DFT results

Crystal, Symmetry, Case, Theory, Remark, Result
monoclinic HfO₂, P2₁/c, "Si on the Hf site complexed with N at an interstitial site, charge +2, spin 1/2, about C1 symmetry, nucleus: O with 1 N at 1.32 Å and 3 Hf at 2.26 to 2.74 Å, 1.32 Å from the atom with the most spin", PBEsol on HSE06 geometries, -, Fermi contact hyperfine coupling a_iso of ¹⁷O -8.11 MHz; ¹⁷O dipolar hyperfine coupling T (A∥ = a_iso + 2T) -23.5 MHz; ¹⁷O C_Q -12.3 MHz; spin density integrated over the atom's Voronoi cell 0.137 electrons
monoclinic ZrO2, P21/c, "Ga on Zr's site, charge +2, spin 3/2, about C1 symmetry, nucleus: O with 3 Zr at 2.09 to 2.17 Å and 1 O at 2.30 Å, 5.15 Å from the atom with the most spin", HSE06, "a lower, rearranged state exists", Fermi contact hyperfine coupling a_iso of ¹⁷O -16.3 MHz; ¹⁷O dipolar hyperfine coupling T (A∥ = a_iso + 2T) -16.3 MHz; ¹⁷O C_Q -4.47 MHz; η 0.26; spin density integrated over the atom's Voronoi cell 0.299 electrons; s contribution to the site's PAW-sphere spin magnetisation 0.008 electrons